First-principles data

1. Al-doped polar orthorhombic HfO2 (Pca2₁) with Al on 6.25% of cation sites and charge-compensating vacancies on 1.56% of O sites, (001) film with ε_xx = ε_yy = 0% in the film plane, one Hf30Al2O63 SQS supercell, homogeneous reversal via space group Pbcm, O atoms traversing the cation planes: HSE06 on r2SCAN+rVV10 geometries theoretical E_gap (at the transition state) 5.15 eV
2. La-substituted wurtzite GaN (33.3% cation-site substitution), relaxed lattice parameters and positions (zero stress), one Ga32La16N48 SQS, no configurational averaging: DFT-r2SCAN (remark: the same calculation in HSE06 missed its lab check) theoretical E_gap (counting any defect levels) 1.52 eV
3. Lu-substituted wurtzite GaN (8.33% cation-site substitution), film orientation (0001), -3% biaxial strain, Ga44Lu4N48 simulation cell, one quasi-random structure: HSE06 on r2SCAN+rVV10 geometries (remark: this method missed its lab check) theoretical E_gap (counting any defect levels) 3.39 eV
4. (Y, F)-codoped ZrO2 in the antipolar Pbca structure (3.12% cation and 1.56% anion substitution, respectively), relaxed lattice parameters and positions (zero stress), one Zr31YO63F SQS, no configurational averaging: HSE06 on r2SCAN+rVV10 geometries (remark: not checked against measurements) theoretical E_gap (counting any defect levels) 5.46 eV
5. B-substituted wurtzite Ga0.75Sc0.25N (2.08% cation-site substitution), relaxed lattice parameters and positions (zero stress), one Ga35Sc12BN48 SQS, no configurational averaging: DFT-PBEsol (remark: the same calculation in HSE06 missed its lab check) theoretical E_gap (counting any defect levels) 2.41 eV
6. Pca2₁ Hf0.5Zr0.5O2, in-plane lattice fixed to the polar phase's (111) plane at +3% biaxial strain, most stable orientation of this phase, one Hf16Zr16O64 special quasirandom structure: DFT (LDA) (remark: not checked against measurements) theoretical E_gap 3.97 eV
7. Si-substituted brookite TiO2 (4 Si replacing Ti per 8 formula units), single quasirandom supercell with P1 symmetry at zero stress: HSE06 on r2SCAN+rVV10 geometries (remark: not checked against measurements; the brookite cell's phonons weren't tested) theoretical E_gap 4.19 eV
8. Hf0.5Zr0.5O2 in the tetragonal P42/nmc structure with Sc replacing 6.25% of the cations, charge-balanced by vacancies on 1.56% of the O sites, in-plane lattice fixed to the polar phase's (111) plane at -2% biaxial strain, most stable orientation of this phase, one Hf15Zr15Sc2O63 special quasirandom structure: HSE06 on r2SCAN+rVV10 geometries (remark: not checked against measurements; the tetragonal cell is distorted, and is tetragonal only on average) theoretical E_gap (counting any defect levels) 5.49 eV
9. Y-substituted wurtzite AlN (16.7% cation-site substitution), (0001) film, biaxial strain ε = -1%, one Al40Y8N48 quasirandom cell, lowest-lying unconstrained +P to −P path found, 48 f.u.: HSE06 on r2SCAN+rVV10 geometries theoretical E_gap (at the transition state) 4.36 eV
10. Sc-doped AlN in the planar-constrained layered hexagonal phase (33.3% cation substitution, dopants sequentially filling neighboring (0001) planes), variable-cell relaxation to zero stress, Al32Sc16N48 supercell: HSE06 on r2SCAN+rVV10 geometries (remark: this method missed its lab check) theoretical E_gap (counting any defect levels) 3.37 eV
11. a parallel bilayer of PtSe2 in AbC AbC stacking, sites lettered from the bottom, anions in capitals: rev-vdW-DF2 with spin-orbit coupling (remark: not checked against measurements) theoretical E_gap 0.28 eV
12. tetragonal (P42/nmc) HfO2 with La on 12.5% of the cation sites and Nb on 12.5% of the cation sites, stress-free, one quasi-random Hf24La4Nb4O64 cell: HSE06 on r2SCAN+rVV10 geometries (remark: not checked against measurements) theoretical E_gap (counting any defect levels) 4.69 eV
13. rock salt Al0.75Sc0.25N with Be on 18.8% of the cation sites and compensating vacancies on 6.25% of the N sites, stress-free, one quasi-random Al27Sc12Be9N45 cell: DFT-PBEsol (remark: the same calculation in HSE06 missed its lab check) theoretical E_gap (counting any defect levels) 1.50 eV
14. Ga-substituted wurtzite Al0.67Sc0.33N (16.7% cation-site substitution), film orientation (0001), -2% biaxial strain, Al24Sc16Ga8N48 simulation cell, one quasi-random structure: HSE06 on r2SCAN+rVV10 geometries (remark: this method missed its lab check) theoretical E_gap (counting any defect levels) 4.83 eV
15. ZrO2:Ce (Pca2₁, Ce on 12.5% of cation sites), relaxed lattice parameters and positions (zero stress), one Zr28Ce4O64 SQS, no configurational averaging: HSE06 on r2SCAN+rVV10 geometries (remark: not checked against measurements) theoretical E_gap (counting any defect levels) 3.87 eV
16. monoclinic (P21/c) HfO2 with Sc on 6.25% of the cation sites and compensating vacancies on 1.56% of the O sites, clamped to the polar phase's (001) plane at +2% biaxial strain, in its own lowest orientation, one quasi-random Hf30Sc2O63 cell: DFT (LDA) (remark: not checked against measurements) theoretical E_gap (counting any defect levels) 3.56 eV
17. Er-doped zinc-blende GaN (16.7% of cations replaced), relaxed lattice parameters and positions (zero stress), one Ga40Er8N48 SQS, no configurational averaging: DFT-r2SCAN (remark: the same calculation in HSE06 missed its lab check; 4f levels left out) theoretical E_gap (counting any defect levels) 2.27 eV
18. Pca2₁ Hf0.75Zr0.25O2, stress-free, one Hf24Zr8O64 SQS, most favourable unconstrained ferroelectric reversal path identified in a cell of 32 f.u.: HSE06 on r2SCAN+rVV10 geometries theoretical E_gap (at the transition state) 5.88 eV
19. aluminum-doped TiO2 anatase (4 Al in place of titanium and 2 vacant oxygen sites in 12 formula units), lowest-energy config. found, stress = 0, SG C2/c: DD-PBE0 on r2SCAN+rVV10 geometries (remark: not checked against measurements) theoretical E_gap 5.15 eV
20. P21/c HfO2 with 6.25% of the cations replaced by La, charge-balanced by O vacancies at 1.56% site concentration, in-plane lattice fixed to the polar phase's (111) plane at +2% biaxial strain, most stable orientation of this phase, one Hf30La2O63 special quasirandom structure: DFT-r2SCAN (remark: not checked against measurements) theoretical E_gap (counting any defect levels) 4.16 eV
21. La-substituted AlN in the layered hexagonal phase, kept flat, with La at 8.33% cation-site occupancy, relaxed lattice parameters and positions (zero stress), one Al44La4N48 SQS, no configurational averaging: HSE06 on r2SCAN+rVV10 geometries (remark: this method missed its lab check) theoretical E_gap (counting any defect levels) 3.63 eV
22. w-AlN:B with B at 25% of cation sites, located in every other (0001) cation plane, variable-cell relaxation to zero stress, Al36B12N48 supercell: HSE06 on r2SCAN+rVV10 geometries (remark: this method missed its lab check) theoretical E_gap (counting any defect levels) 4.74 eV
23. tetragonal (P42/nmc) Hf0.5Zr0.5O2 with Ga on 9.38% of the cation sites and V on 9.38% of the cation sites, stress-free, one quasi-random Hf13Zr13Ga3V3O64 cell: DFT-HSE06 (remark: not checked against measurements; the tetragonal cell is distorted, and is tetragonal only on average) theoretical E_gap (counting any defect levels) 3.82 eV
24. polar orthorhombic (Pca21) HfO2 with Be on 6.25% of the cation sites and compensating vacancies on 3.12% of the O sites, stress-free, one quasi-random Hf30Be2O62 cell: DFT-PBEsol (remark: not checked against measurements) theoretical E_gap (counting any defect levels) 4.06 eV